Calculated properties

Crystal; Symmetry; Case; Functional; Vacuum work function [eV]
platinum manganese (110) surface; #123; -; r2SCAN; 4.48
Pd5Ag2Sb (112) surface; #139; -; r2SCAN; 4.53
cubic perovskite BaNbO3 (211) surface; -; -; r2SCAN; 2.53
Ag2CuGeSe4; I-42m; (001) surface; r2SCAN+rVV10; 5.18
Hf5Ge3 (0001) surface; #193; -; PBEsol; 3.57
CrB-type ScGa (111) surface; -; -; r2SCAN; 4.08
Y4Te2Se (10-11) surface; #166; -; r2SCAN; 3.14
MgZn (100) surface; #51; -; r2SCAN; 3.98
TbCu4Al8 (310) surface; #139; -; r2SCAN; 4.24
Ta6CN2 (20-21) surface; #162; -; r2SCAN; 3.55
Zr6CN2 (2-1-11) surface; #162; -; r2SCAN; 3.42
Tc3Fe2Si3 (21-30) surface; #193; -; r2SCAN; 4.84
SrLaNi8B2 (10-11) surface; #191; nonmagnetic calculation; r2SCAN; 3.22
B2 HfOs (210) surface; -; -; r2SCAN; 3.99
Hf8ON2 (11-1) surface; #12; -; r2SCAN+rVV10; 3.54
Ir3Te8; R-3; (11-20) surface; r2SCAN+rVV10; 4.92
MoIr2 (311) surface; #63; -; r2SCAN; 4.97
LiPd2Ag3 (110) surface; #123; -; r2SCAN; 4.28
YFeSi2 (010) surface; #11; -; r2SCAN; 3.97
Sc4Sb3 (110) surface; #220; -; r2SCAN+rVV10; 3.29
GdAl4 (105) surface; #74; -; r2SCAN; 3.99
MgAuIn (30-32) surface; #189; -; r2SCAN+rVV10; 4.02
PdPt3 (213) surface; #139; -; r2SCAN; 5.38
Ca2Pd3Ge; R-3m; (01-12) surface; r2SCAN; 3.45
Sc3Sn7 (131) surface; #65; -; r2SCAN; 4.03
Ta4Ni3; P6/mmm; (10-13) surface, no spin; PBEsol; 4.24
Re2N (0001) surface; #194; -; LDA; 6.02
ScRh3; Pm-3m; (221) surface; r2SCAN+rVV10; 4.21
tantalum tetratelluride (210) surface; #124; -; r2SCAN; 4.18
Pd5B; P21/c; (001) surface; RPBE; 4.51
KMo3Te3; P63/m; (10-10) surface; r2SCAN+rVV10; 3.20
Sc8ZrN6 (0001) surface; #148; -; r2SCAN; 4.52